First-principles data

| compound | space group | system | theory | remark | result |
|---|---|---|---|---|---|
| Ta4N5 | I4/m | Nb on Ta's site | r2SCAN | not checked against measurements | defect formation energy of dissolved Nb, chemical potentials fixed by bulk Nb and bulk Ta -0.04 eV |
| zirconium mononitride | Fm$\bar{3}$m | $\mathrm{Pd_{i}}$ | RPBE on r2SCAN geometries | not checked against measurements; it pushes an atom of N off its site | dissolution energy of Pd, referenced to bulk Pd 7.87 eV |
| isolated Mo atom dissolved in compacted a-SiO$_2$ | - | in charge state +3, E$_F$ = (E$_{VBM}$ + E$_{CBM}$)/2, averaged over the most favourable site per cell | r2SCAN | not checked against measurements; the glass is a bond-switching model | E$_{sol}$ (ref. bulk Mo) 6.54 eV; formation energy with μ_Mo set to the energy of an isolated Mo atom 0.92 eV |
| Ru2Al3 | I4/mmm | W on Ru's site, rich limits set by the pure elements or spontaneous vacancies, ignoring other compounds | optB86b-vdW on r2SCAN geometries | not checked against measurements | heat of solution of bulk tungsten at the Ru-rich limit 2.37 eV; heat of solution of bulk tungsten at the Al-rich limit 0.70 eV |
| CoSi2 | Fm-3m | interstitial B, most stable site, B takes a site of Co and pushes that atom out, B next to 8 Si, host Co displaced off the lattice sites, B taken from B2H6 with release of H2 | r2SCAN+rVV10 on rescaled r2SCAN geometries | not checked against measurements; the lowest interstitial has a host atom off its site, which may take a high barrier to reach; in the undisturbed crystal it would dissolve less, bind to vacancies much more strongly and perhaps move faster | solution energy without ZPE correction 0.72 eV; energy of solution corrected for zero-point vibrations using r2SCAN frequencies 0.36 eV |
| lithium interstitial in amorphous W$_{50}$Si$_{20}$N$_{30}$ | - | geometry-optimized from the largest cavities, site average | RPBE on r2SCAN geometries | not checked against measurements; a learned potential made the glass | E$_{sol}$ (ref. bulk Li) -0.42 eV |
| AlOs | Pm$\bar{3}$m | $\mathrm{Ga_{Al}}$ | PBEsol on r2SCAN geometries | not checked against measurements | defect formation energy of dissolved Ga, chemical potentials fixed by bulk Ga and bulk Al 0.84 eV |
| hafnium mononitride | Fm$\bar{3}$m | I at a vacancy trap on the Hf sublattice, I adjacent to 6 N and 12 Hf, including the cost of creating the vacancy, HI as I source with H$_2$ as by-product, elemental reservoir for the removed Hf | r2SCAN | not checked against measurements | solution energy without ZPE correction 8.62 eV; E$_{sol}$ (with ZPE) 8.64 eV |
| purple gold | Fm$\bar{3}$m | $\mathrm{Mo_{Au}}$, rich limits from the elemental reference phases or the onset of spontaneous vacancy formation, neglecting secondary compound phases | PBEsol on r2SCAN geometries | not checked against measurements | heat of solution of bulk molybdenum at the Au-rich limit 3.20 eV; heat of solution of bulk molybdenum at the Al-rich limit 1.84 eV |
| molybdenum disilicide | I4/mmm | $\mathrm{Ir_{Mo}}$ | optB86b-vdW on r2SCAN geometries | not checked against measurements; may not be converged with the cell's size | defect formation energy of dissolved Ir, chemical potentials fixed by bulk Ir and bulk Mo 1.21 eV |
| Sc dissolved interstitially in low-k organosilicate glass (SiCOH) with two CH3 groups for every three Si | - | q = 0, average of the lowest-energy sites of the cells | HSE06 on r2SCAN geometries | not checked against measurements; the glass is a bond-switching model | formation energy with μ_Sc set to the energy of an isolated Sc atom -2.45 eV |
| NbC | Fm-3m | Pd on C's site, rich limits set by the pure elements or spontaneous vacancies, ignoring other compounds | r2SCAN | not checked against measurements | heat of solution of bulk palladium at the Nb-rich limit 3.02 eV; heat of solution of bulk palladium at the C-rich limit 3.08 eV |